Computed values

r²SCAN+U gives monoclinic Mg3 O4 V1 (P2/c, #13) a total magnetic moment per atom of 0.0 μB per atom.

optB86b-vdW predicts that monoclinic Al15 As16 In1 S48 (Cm, #8) has a total magnetic moment per atom of 0.0 μB per atom.

r²SCAN gives rhombohedral Cu3 S8 Sn3 (R3̄m, #166) a total magnetic moment per atom of 0.1 μB per atom.

r²SCAN+rVV10 gives tetragonal Al2 Hf3 (P4₂/mnm, #136) a total magnetic moment per atom of 0.0 μB per atom.

r²SCAN+rVV10 gives cubic Cu1 Sn2 (Fm3̄m, #225) a total magnetic moment per atom of 0.0 μB per atom.

r²SCAN+rVV10 predicts that B82-Zr₂Al (P6₃/mmc, #194) has a total magnetic moment per atom of 0.0 μB per atom.

r²SCAN gives rhombohedral Ag3 Au1 S2 (R3̄m, #166) a total magnetic moment per atom of 0.0 μB per atom.

HSE06+D3 gives trigonal Ge1 Sb1 Se3 (P3̄1m, #162) a total magnetic moment per atom of 0.0 μB per atom.